Computed values

Within EAM (force field), NiCu3Al2 (P-3m1) is found to have a shear modulus (Hill average) of 24.45 GPa, a Young's modulus (Hill average) of 66.59 GPa, an elastic constant C11 of 115.4 GPa, an elastic constant C12 of 59.28 GPa, an elastic constant C13 of 53.81 GPa and an elastic constant C33 of 163.8 GPa.

Within PET-MAD-S 1.6 (machine-learned potential), Li2CuBi (Cmcm) is found to have a shear modulus (Hill average) of 16.02 GPa, a Young's modulus (Hill average) of 40.70 GPa, a Poisson's ratio (Hill average) of 0.270, a longitudinal speed of sound in a polycrystal of 2.922 km/s, a transverse speed of sound in a polycrystal of 1.639 km/s and an elastic Debye temperature of 200.3 K.

In6TeS5 (Cm) was studied in PET-OMAD-S+D3(BJ) (machine-learned potential), where its shear modulus (Hill average) equals 15.77 GPa, its Young's modulus (Hill average) equals 40.67 GPa, its highest zone-centre vibration of the computed cell equals 304.8 cm⁻¹, its energy of mixing from InTe and InS in the R-3m structure equals 13.84 meV/atom and its Poisson's ratio (Hill average) equals 0.290.

Within PET-OMAD-S (machine-learned potential), AlGeSb (R-3m) is found to have a shear modulus (Hill average) of 24.69 GPa, a Young's modulus (Hill average) of 63.61 GPa, an elastic constant C11 of 81.69 GPa, an elastic constant C12 of 32.39 GPa, an elastic constant C13 of 31.61 GPa and an elastic constant C33 of 97.29 GPa.

Within PET-OMat-S (machine-learned potential), Mg2Zn5STe6 (R3m) is found to have a shear modulus (Hill average) of 17.40 GPa, a Young's modulus (Hill average) of 45.66 GPa, an elastic constant C11 of 65.87 GPa, an elastic constant C12 of 28.80 GPa, an elastic constant C13 of 23.68 GPa and an elastic constant C33 of 80.88 GPa.

Rb3SbTe3 (R3m) was studied in MACE-MPA-0 (machine-learned potential), where its shear modulus (Hill average) equals 5.43 GPa, its Young's modulus (Hill average) equals 13.84 GPa, its elastic constant C11 equals 14.82 GPa, its elastic constant C12 equals 4.97 GPa, its elastic constant C13 equals 7.55 GPa and its elastic constant C33 equals 28.49 GPa.

Within PET-OMat-S (machine-learned potential), TaV4Mo3 (P4/mmm) is found to have a shear modulus (Hill average) of 31.31 GPa, a Young's modulus (Hill average) of 89.41 GPa, an elastic constant C11 of 247.2 GPa, an elastic constant C12 of 216.1 GPa, an elastic constant C13 of 158.6 GPa and an elastic constant C33 of 297.6 GPa.

Cd4Hg2S3Te3 (Cm) was studied in PBEsol, where its shear modulus (Hill average) equals 14.41 GPa, its Young's modulus (Hill average) equals 39.31 GPa, its Poisson's ratio (Hill average) equals 0.364, its longitudinal speed of sound in a polycrystal equals 3.274 km/s, its transverse speed of sound in a polycrystal equals 1.515 km/s and its elastic Debye temperature equals 164.8 K.

ZrAgIn (P63/mmc) was studied in SevenNet-l3i5 (machine-learned potential), where its shear modulus (Hill average) equals 28.62 GPa, its Young's modulus (Hill average) equals 78.62 GPa, its Poisson's ratio (Hill average) equals 0.374, its longitudinal speed of sound in a polycrystal equals 4.114 km/s, its transverse speed of sound in a polycrystal equals 1.848 km/s and its elastic Debye temperature equals 225.9 K.

Within PET-OMat-S (machine-learned potential), Y2Fe4Si3Ge (Amm2) is found to have a shear modulus (Hill average) of 72.65 GPa, a Young's modulus (Hill average) of 184.3 GPa, a highest zone-centre vibration of the computed cell of 415.2 cm⁻¹, an energy of mixing from YFe2Ge2 and YFe2Si2 in the I4/mmm structure of 1.711 meV/atom, a Poisson's ratio (Hill average) of 0.268 and a longitudinal speed of sound in a polycrystal of 6.129 km/s.

KMg3ZnPAs2 (Pmm2) was studied in PET-OMat-S+D3(BJ) (machine-learned potential), where its shear modulus (Hill average) equals 18.33 GPa, its Young's modulus (Hill average) equals 46.74 GPa, its Poisson's ratio (Hill average) equals 0.275, its longitudinal speed of sound in a polycrystal equals 4.242 km/s, its transverse speed of sound in a polycrystal equals 2.363 km/s and its elastic Debye temperature equals 276.9 K.

Within PBEsol, CaV2O6 (C2/m) is found to have a shear modulus (Hill average) of 26.85 GPa, a Young's modulus (Hill average) of 61.15 GPa, a Poisson's ratio (Hill average) of 0.139, a longitudinal speed of sound in a polycrystal of 4.603 km/s, a transverse speed of sound in a polycrystal of 2.981 km/s and an elastic Debye temperature of 399.0 K.

Within PBEsol, BaCa2SeO6 (R-3) is found to have a shear modulus (Hill average) of 44.88 GPa, a Young's modulus (Hill average) of 117.4 GPa, an elastic constant C11 of 189.0 GPa, an elastic constant C12 of 79.80 GPa, an elastic constant C13 of 52.39 GPa and an elastic constant C33 of 173.5 GPa.

Within PET-OMAD-S (machine-learned potential), Ca3LaPd2Zn4 (C2) is found to have a shear modulus (Hill average) of 22.51 GPa, a Young's modulus (Hill average) of 59.55 GPa, a highest zone-centre vibration of the computed cell of 230.7 cm⁻¹, an energy of mixing from Ca2PdZn2 and La2PdZn2 in the Immm structure of 19.51 meV/atom, a Poisson's ratio (Hill average) of 0.323 and a longitudinal speed of sound in a polycrystal of 3.896 km/s.

Mo2Nb2CN3 (Pmm2) was studied in PET-OMat-S (machine-learned potential), where its shear modulus (Hill average) equals 210.9 GPa, its Young's modulus (Hill average) equals 522.5 GPa, its Poisson's ratio (Hill average) equals 0.239, its longitudinal speed of sound in a polycrystal equals 8.560 km/s, its transverse speed of sound in a polycrystal equals 5.014 km/s and its elastic Debye temperature equals 751.5 K.

Within rigid-ion Morse (force field), Sr3Ti2SnO9 (P-3m1) is found to have a shear modulus (Hill average) of 93.83 GPa, a Young's modulus (Hill average) of 236.3 GPa, an elastic constant C11 of 299.1 GPa, an elastic constant C12 of 102.7 GPa, an elastic constant C13 of 89.58 GPa and an elastic constant C33 of 312.2 GPa.

Rh3PdGa2 (P2/m) was studied in SevenNet-l3i5 (machine-learned potential), where its shear modulus (Hill average) equals 45.65 GPa, its Young's modulus (Hill average) equals 126.4 GPa, its Poisson's ratio (Hill average) equals 0.385, its longitudinal speed of sound in a polycrystal equals 4.773 km/s, its transverse speed of sound in a polycrystal equals 2.066 km/s and its elastic Debye temperature equals 285.9 K.

Within SevenNet-0 (machine-learned potential), Na2BiInTe4 (P2/m) is found to have a shear modulus (Hill average) of 12.09 GPa, a Young's modulus (Hill average) of 31.49 GPa, a Poisson's ratio (Hill average) of 0.302, a longitudinal speed of sound in a polycrystal of 2.749 km/s, a transverse speed of sound in a polycrystal of 1.465 km/s and an elastic Debye temperature of 152.8 K.

Mo5Pt (Cmmm) was studied in PET-OMat-S (machine-learned potential), where its shear modulus (Hill average) equals 67.61 GPa, its Young's modulus (Hill average) equals 186.0 GPa, its Poisson's ratio (Hill average) equals 0.375, its longitudinal speed of sound in a polycrystal equals 5.345 km/s, its transverse speed of sound in a polycrystal equals 2.388 km/s and its elastic Debye temperature equals 320.0 K.

barium indium oxide (P4/mmm) was studied in SevenNet-l3i5 (machine-learned potential), where its shear modulus (Hill average) equals 25.69 GPa, its Young's modulus (Hill average) equals 70.56 GPa, its elastic constant C11 equals 141.0 GPa, its elastic constant C12 equals 134.6 GPa, its elastic constant C13 equals 48.83 GPa and its elastic constant C33 equals 121.6 GPa.

Within PBEsol, CsRbThBaS4 (P2/m) is found to have a shear modulus (Hill average) of 20.20 GPa, a Young's modulus (Hill average) of 51.23 GPa, a Poisson's ratio (Hill average) of 0.268, a longitudinal speed of sound in a polycrystal of 3.701 km/s and a transverse speed of sound in a polycrystal of 2.083 km/s.

Within PBEsol, Sn5SSe2Te2 (R3m) is found to have a shear modulus (Hill average) of 30.62 GPa, a Young's modulus (Hill average) of 76.97 GPa, an elastic constant C11 of 92.66 GPa, an elastic constant C12 of 26.89 GPa, an elastic constant C13 of 40.72 GPa and an elastic constant C33 of 72.85 GPa.

Cd7S4Te3 (Imm2) was studied in Stillinger-Weber (force field), where its shear modulus (Hill average) equals 28.64 GPa, its Young's modulus (Hill average) equals 72.42 GPa, its highest zone-centre vibration of the computed cell equals 365.2 cm⁻¹, its Poisson's ratio (Hill average) equals 0.264, its longitudinal speed of sound in a polycrystal equals 4.065 km/s and its transverse speed of sound in a polycrystal equals 2.301 km/s.

Y2PtAg (Fm-3m) was studied in PET-OMAD-S (machine-learned potential), where its shear modulus (Hill average) equals 36.28 GPa, its Young's modulus (Hill average) equals 96.88 GPa, its elastic constant C11 equals 138.1 GPa, its elastic constant C12 equals 78.07 GPa, its elastic constant C44 equals 41.19 GPa and its Poisson's ratio (Hill average) equals 0.335.